{"compound": "V2N", "space_group": "P-31m", "system": "interstitial B, under 1 bar each of B2H6 and H2, if no compound forms", "method": "r2SCAN+rVV10 on rescaled r2SCAN geometries", "remark": "not checked against measurements; the lowest interstitial has a host atom off its site, which may take a high barrier to reach; in the undisturbed crystal it would dissolve less, bind to vacancies more strongly and perhaps move faster; beyond the dilute limit, so only a formal value", "log10 of the solubility in B atoms per host atom (100 °C)": -1.7, "log10 of the solubility in B atoms per host atom (400 °C)": 1.1, "log10 of the solubility in B atoms per host atom (800 °C)": 2.5}
{"compound": "(2×1)-reconstructed Si(100) surface with each dimer capped by one OH and one H and all OH on the same side of the row", "system": "band of the antisymmetric Mo-O stretch of O bonded to Mo (one mode per cell) at the reacting site before the step O-H* + O-MoO2Cl* → (O)2MoO2* + HCl (earlier: MoO2Cl2 binds at O-H and loses Cl as HCl), 1.2 nm² cell", "method": "rev-vdW-DF2", "remark": "not checked against measurements", "infrared intensity (per cell, field normal to the surface) [km/mol]": 36}
{"compound": "ReF₆ + HI → ReF₅I + HF (gas-phase protonolysis)", "method": "ωB97X-D3(BJ)", "Re-F distance (reacting bond in the first reactant) [Å]": 1.82, "Re-F Mayer bond order (reacting bond in the first reactant)": 1.07, "Hirshfeld charge on the Re in the first reactant [e]": 0.92, "H-I distance (reacting bond in the second reactant) [Å]": 1.61, "H-I Mayer bond order (reacting bond in the second reactant)": 0.99}
{"compound": "h-BN-like Zn₀.₆₇Mg₀.₃₃O with 12.5% Al and 6.25% compensating vacancies on the cation sublattice, constrained to be planar", "system": "stress-free, one quasi-random Zn23Mg16Al6O48 cell", "method": "r2SCAN+rVV10", "remark": "not checked against measurements", "energy relative to the wurtzite phase [meV per formula unit]": -2.0}
{"compound": "subsurface interstitial F under the Pd(111) surface", "system": "the most weakly bound atom of an adsorbed layer of 10.1 F atoms/nm² (6 per cell), with the others left on the surface, most stable site 2.15 to 4.3 Å deep", "method": "rev-vdW-DF2", "remark": "metastable, as a structure with a displaced host atom lies over 1 eV lower", "largest displacement of a host atom (in the cell, from all its F atoms together) [Å]": 0.91, "strain energy of the host lattice (in the cell, from all its F atoms together) [eV]": 2.55}
{"compound": "adsorbed Mn monomer on W(110) stretched biaxially by 3%", "method": "RPBE", "remark": "the same calculation in r2SCAN+rVV10 missed its lab check on metal adatoms; functionals disagree on its spin", "adsorption energy from the free atom (negative if bound) [eV]": -3.134}
{"compound": "monoclinic Ga₂O₃", "system": "Pt incorporated on the Ga sublattice, charge 0, spin 1/2, on the Ga site with 6 O at a mean 2.00 Å, about C1 symmetry, nucleus: O with 3 Ga at 1.84 to 2.01 Å and 1 Pt at 2.29 Å, 2.29 Å from the atom with the most spin", "method": "r2SCAN on HSE06 geometries", "remark": "in a test radical the isotropic part was over 25% off the all-electron value", "isotropic ¹⁷O hyperfine coupling a [MHz]": -105, "axial ¹⁷O hyperfine coupling b (A∥ = a + 2b) [MHz]": -22.0}
{"compound": "4H-SiC", "system": "As incorporated on the Si sublattice neighboring Mg incorporated on the Si sublattice, 4H polytype, charge 0, spin 1/2, on the quasi-cubic site of Si and the quasi-cubic site of Si, about C1 symmetry, nucleus: Si with 4 C at 1.85 to 1.89 Å, 1.85 Å from the atom with the most spin, the lower in isotropic coupling's size of 2 such", "method": "PBEsol on HSE06 geometries", "remark": "the isotropic part lacks core polarization", "isotropic ²⁹Si hyperfine coupling a [MHz]": 16.9, "axial ²⁹Si hyperfine coupling b (A∥ = a + 2b) [MHz]": 0.27}
{"compound": "H₂ adsorbed on hydroxylated m-HfO₂(001), 7.6 bridging OH nm⁻²", "system": "coverage 0.95 per nm², intact", "method": "rev-vdW-DF2//r2SCAN+rVV10", "remark": "not checked against measurements", "adsorption energy (negative if bound) [eV]": -0.09}
{"compound": "reaction Ti(CH3)2Cp2* → Ti(CH2)(CH3)Cp2* + H* on Si-terminated C54-TiSi2(111) precovered with 8.8 Cl per nm²", "system": "1.82 nm² cell", "method": "rev-vdW-DF2", "remark": "this method missed its lab check on clean surfaces' barriers; the barrier may be far too high, as the path may not begin at the reactant's lowest pose; the surface itself rearranges; counts from the reactant's rearranged layer; the top may be too high, as its layer is in a higher form than the reactant's; may include a further rebuilding of the surface; only an estimate, as no saddle converged; it binds differently on the clean surface", "energy of the transition state less that on the clean surface, both relative to the gas [eV]": 2.44}
{"compound": "C1 Mo1", "space_group": "#187", "system": "K dissolved, rich limits set by the pure elements or spontaneous vacancies, ignoring other compounds", "method": "optB86b-vdW on r2SCAN geometries", "remark": "the same calculation in r2SCAN missed its lab check; this route is in doubt", "equilibrium activation energy of diffusion by Mo vacancies, from its most stable site (Mo-rich) [eV]": 7.58, "equilibrium activation energy of diffusion by Mo vacancies, from its most stable site (C-rich) [eV]": 7.13}
{"compound": "CuAu-type InGaAs₂", "system": "Ti incorporated on the Ga sublattice, net spin 0 μB at charge +1 and 1 μB at charge 0", "method": "r²SCAN", "remark": "one charge would lose its carrier to a band; such values missed their lab check", "emission width at 0 K (hole capture at charge 0) [eV]": 0.12}
{"compound": "product complex formed when Hf(N(CH₃)₂)4 is protonolyzed by H₂O₂ in the gas phase to Hf(N(CH₃)₂)3(OOH) and HN(CH₃)₂", "system": "singlet", "method": "ωB97M-V//ωB97X-D3(BJ)", "remark": "not checked against measurements", "enthalpy at 298 K relative to the separated reactants [kJ/mol]": -159.8}
{"compound": "MgZnSe2", "space_group": "P-4m2", "system": "Pb on Zn's site, an ordered alloy", "method": "r2SCAN+rVV10 with HSE06 band edges", "remark": "spin-orbit coupling matters here, and is left out; the host's gap may be too narrow", "transition level above valence band (+2/+1) [eV]": 0.43, "transition level below conduction band (+2/+1) [eV]": 2.51, "transition level above valence band (+1/0) [eV]": 1.04, "transition level below conduction band (+1/0) [eV]": 1.91}
{"compound": "bare Co(0001)", "system": "Mo atom (in C5MoO5; bonded to 5 C, and to 3 Co of the surface) of the adsorbed product of the step Mo(CO)6 → Mo(CO)5* + CO*, coverage 1.19 per nm²", "method": "r2SCAN on r2SCAN+rVV10 geometries", "remark": "the product may have lower forms", "Bader charge of Mo (ground state) [e]": 1.23, "Bader charge of Mo (with the core hole, counting its charge) [e]": 0.85, "adsorbate's gain of Bader electrons with the core hole (which overstates the charge transfer)": 1.02}
{"compound": "elementary step H₂O* → OH* + H* on C₆H₆-covered Mo(110) with 1.7 preadsorbed C₆H₆ per nm²", "system": "1.75 nm² cell", "method": "harmonic transition-state theory on r2SCAN+rVV10//rev-vdW-DF2", "remark": "the same calculation in rev-vdW-DF2 missed its lab check on clean surfaces' barriers", "log10 of the forward rate constant in s⁻¹ (200 °C)": 10.2, "log10 of the forward rate constant in s⁻¹ (300 °C)": 10.6, "log10 of the forward rate constant in s⁻¹ (400 °C)": 10.9, "log10 of the backward rate constant in s⁻¹ (300 °C, per site at unit coverages)": -2.7}
{"compound": "amorphous oxide with a metal composition of In:Ga:Zn = 4:1:1", "system": "In atom (bonded to 6 O; 2.95 Å from the defect) at an O vacancy holding one H (charge -1; as H on metal; the missing O was bonded to 4 In; nearest metals In at 1.6 Å, In at 2.0 Å, In at 2.3 Å, In at 2.7 Å and In at 3.8 Å)", "method": "r²SCAN", "remark": "such values missed their lab check, which had only other elements; a learned potential made the glass; it may ionize in a larger cell; metals trap two of the electrons, and in HSE06 such forms are almost never as stable as charge +1", "quadrupole coupling C_Q of ¹¹⁵In [MHz]": -153, "field-gradient asymmetry η": 0.40}
{"compound": "Zr-doped GaN (P63mc, 2.78% of Ga sites substituted, 1.2×10²¹ cm⁻³)", "system": "periodic array of neutral dopants, at the undoped r2SCAN lattice, no spin-orbit coupling", "method": "LAK on r2SCAN geometries", "remark": "the same calculation in HSE06 missed its lab check", "Fermi level above the valence band edge [eV]": 4.021, "rise of the absorption edge [eV]": 1.506, "optical effective mass of the electrons [m_e]": 0.489, "unscreened plasma energy [eV]": 1.85}
{"compound": "zinc-blende SiGe", "system": "Fe incorporated on the Si sublattice, an ordered alloy, charge -2, spin 2, about Td symmetry, nucleus: Si with 4 Ge at 2.39 to 2.41 Å, 7.87 Å from the atom with the most spin, mean of 12 alike", "method": "DD-PBE0 on HSE06 geometries", "remark": "the isotropic part lacks core polarization", "isotropic ²⁹Si hyperfine coupling a [MHz]": -1.30, "axial ²⁹Si hyperfine coupling b (A∥ = a + 2b) [MHz]": -0.32}
{"compound": "clean alpha-Al₂O₃ (0001)", "system": "band of the Hf-Cl stretch of Cl bonded to Hf (mixed with the motion of the slab's own bonds; 2 modes per cell) at the reacting site before the step HfCl3* → HfCl2* + Cl* (earlier: HfCl4 dissociates at its bond to Cl), 1.4 nm² cell", "method": "r2SCAN+rVV10", "remark": "such values missed their lab check in r2SCAN+rVV10; other bonds also changed, which the equation doesn't show; less sure, as it couples to atoms that were held", "harmonic wavenumber of the band's lowest mode [cm-1]": 379, "harmonic wavenumber of the band's highest mode [cm-1]": 392, "harmonic wavenumber (as seen by a field normal to the surface) [cm-1]": 389, "harmonic wavenumber (as seen by a field parallel to the surface) [cm-1]": 382}
{"compound": "thermal ALD of iridium films on Ir(111) from IrH(CO)₄, with O₃ as the second reactant", "system": "doses: 10 Pa for 2 s then 100 Pa for 10 s, with 5 s purges", "method": "a mean-field microkinetic model on r2SCAN+rVV10//rev-vdW-DF2 (worse than guessing on published processes)", "remark": "this model missed its lab check; the model has no sink for the precursor's carbon, so any that stays limits growth; no sign that the precursor is stable; saturation is unsure, as dense layers rebuild the surface", "highest temperature of the ALD window (scanned from 50 to 400 °C) [°C]": 75}
{"compound": "Sb-doped anatase TiO₂ (4 Sb on Ti sites and 1 Ti vacancy per 12 formula units)", "system": "lowest arrangement found, stress-free, space group P1, the ideal anatase cell's axes a ≤ b, single domain at 0 K and fixed strain", "method": "PBEsol", "remark": "the same calculation in r2SCAN+rVV10 missed its lab check", "permittivity between fields of ±1 MV/cm (along a)": 25.6, "polarization induced by 1 MV/cm (along a, in the stiffer sense) [μC/cm²]": 2.16, "energy density stored at 1 MV/cm (along a, in the stiffer sense) [J/cm³]": 1.07, "polarization induced by 1 MV/cm (along a, in the softer sense) [μC/cm²]": 2.20, "energy density stored at 1 MV/cm (along a, in the softer sense) [J/cm³]": 1.10}
{"compound": "amorphous indium-zinc oxide (1:2 In:Zn)", "system": "In atom (bonded to 6 O; 3.89 Å from the defect) at interstitial H (charge -1; as H on metal; nearest metals Zn at 1.6 Å, Zn at 1.7 Å, Zn at 3.2 Å, Zn at 3.2 Å and Zn at 3.2 Å)", "method": "HSE06 on r2SCAN geometries", "remark": "such values missed their lab check, which had only other elements; a learned potential made the glass; usually not the lowest form at this charge", "quadrupole coupling C_Q of ¹¹⁵In [MHz]": 180}
{"compound": "the gas-phase protolysis PtClI(CO)2 + HI → PtI2(CO)2 + HCl", "method": "transition-state theory with Eckart tunneling on ωB97M-V//ωB97X-D3(BJ)", "remark": "this method missed its lab check on rates", "log10 of the reaction probability per collision (100 °C, high-pressure limit)": -10.8, "log10 of the reaction probability per collision (200 °C, high-pressure limit)": -9.4, "log10 of the reaction probability per collision (300 °C, high-pressure limit)": -8.5, "log10 of the reaction probability per collision (400 °C, high-pressure limit)": -7.9}